Computed values

| compound | space group | system | functional | remark | result |
|---|---|---|---|---|---|
| bare Mo(110) | - | band of the Si-H stretch of SiH bonded to three Mo (one mode per cell) at the reacting site before the step SiH3* → SiH2* + H* (earlier: SiH4 dissociates at its bond to H), 1.1 nm² cell | r2SCAN+rVV10 | not checked against measurements | integrated IR absorption intensity per cell, polarised along the surface normal 35 km/mol |
| wurtzite GaN | P63mc | In on Ga's site next to a vacancy of N, charge +3 | r²SCAN | such values missed their lab check | initial-state N 1s core-level binding energy shift relative to the pristine crystal, averaged over 2 atoms at 2.5 Å from the defect center (lower value of 2 inequivalent site types at that distance) 1.24 eV; initial-state chemical shift of the nitrogen 1s binding energy, referenced to the perfect lattice, for the atom with the higher value of 2 distinct kinds lying 2.5 Å from the centre of the defect 1.30 eV; initial-state N 1s core-level binding energy shift relative to the pristine crystal for an atom 3.0 Å from the defect center 1.45 eV; N 1s ΔBE (initial state, defective minus perfect crystal, 4-atom average at 3.4 Å from the defect center) 1.44 eV; N 1s ΔBE (initial state, defective minus perfect crystal, 2-atom average at 4.1 Å from the defect center) 1.38 eV |
| Si vacancy near the SiO2 interface on both polar faces of 4H-SiC (model 4) | - | 1.3 Å into the 4H-SiC from interface 2, the C face, (000-1), of 4H-SiC against SiO2, at a site bonded to 4 C | HSE06 | one site in one model; the defect moves or rebonds away from this site | total spin magnetic moment (q = -2) 0.00 μ_B; nearest C–C spacing across the vacancy for q = -2 1.60 Å |
| amorphous In-Ga-Zn-O (In:Ga:Zn = 3:2:1) | - | In atom (neighbours O at 2.07, 2.08, 2.15 and 2.26 Å; nearest metal Ga at 2.93 Å; 2.93 Å from the defect) at an O vacancy holding one H (charge 0; as H on metal; the missing O was bonded to 4 In; nearest metals In at 2.1 Å, In at 2.1 Å, In at 2.1 Å, In at 2.6 Å and In at 2.9 Å) | HSE06 on r2SCAN geometries | not checked against measurements; a learned potential made the glass; it may ionize in a larger cell; this method's Ga and In couplings were 30 to 70% too small in two measured radicals; the isotropic part lacks core polarization; this form is never the stable one in HSE06 | isotropic hyperfine interaction with the indium-115 nucleus 1990 MHz; principal value of A(¹¹⁵In) with the smallest magnitude 1906 MHz; principal value of A(¹¹⁵In) with the second-largest magnitude 1910 MHz; ¹¹⁵In HFCC (largest-magnitude principal component) 2155 MHz |
| amorphous gallium zinc oxide with an atomic Ga:Zn ratio of 1:2 | - | Zn atom (bonded to 4 O; 3.36 Å from the defect) at an O vacancy (charge +2; the missing O was bonded to 1 Ga and 3 Zn; nearest metals Zn at 2.1 Å, Ga at 2.3 Å, Zn at 2.5 Å, Zn at 2.7 Å and Zn at 2.9 Å) | HSE06 on r2SCAN geometries | such values missed their lab check; a learned potential made the glass; includes a lasting rearrangement of the glass | ⁶⁷Zn C_Q -21.9 MHz |
| intermediate in the aqueous oxidation of the Si-Si bond of SiH(SiH3)F-SiH3 (a cluster model of silicon) by H2O2 with F⁻ | - | 3 further explicit waters, etchant at 1 mol/L, its parts already together, multistep oxidation; at this point: adduct | ωB97M-V/SMD//B3LYP-D4 | - | WBI of the Si–Si bond to the leaving group 0.94; intrinsic atomic orbital partial charge on the central silicon atom 0.75 e; IAO charge on the leaving Si 0.33 e; Wiberg bond index of the newly formed Si–O bond 0.37 |
| amorphous Al2O3 film on amorphous InGaZn4O7 | - | added S atom (bonded to 2 Zn at 2.24 to 2.26 Å, 1 Al at 2.29 Å and 1 Ga at 2.31 Å; 0.1 Å into the amorphous Al2O3 from the interface) at an O vacancy with added S (charge 0; 0.1 Å into the amorphous Al2O3 from the interface) in a stack | r2SCAN ΔSCF on HSE06 geometries | atoms' shifts narrowly missed their lab check; one small model of the interface; includes a wider rearrangement of the stack | core-level S 2p3/2 binding energy (on a scale that puts the mean O 1s line of the amorphous Al2O3 at 531 eV, calibrated to one measured line of each element) 161.86 eV |
| InAlP2 (P-4m2) with Be on 12.5% of the Al sites (1.4×10²¹ cm⁻³) | - | ordered alloy, periodic array of neutral dopants, at the undoped r2SCAN lattice, no spin-orbit coupling | LAK on r2SCAN geometries | not checked against measurements | Fermi level depth below the valence band maximum (undoped host, rigid-band approximation, same hole concentration) 0.282 eV; rigid-band density of states at the Fermi level of the undoped host at the same hole concentration 9.7e+21 per eV per cm³ |